Computed values

a single Ru adatom on Ru(0001) with a quarter monolayer of S
functional: r2SCAN+rVV10
remark: functionals disagree on its spin; the added element's arrangement is assumed
shortest adatom–Ru bond length at the global-minimum site: 2.42 Å
perpendicular height over the clean surface's highest atom, in the most favorable site: 0.27 Å
Bader charge q in the most favorable site: 0.34 e
adatom spin moment magnitude (Hirshfeld) at the preferred adsorption site: 1.48 Bohr magnetons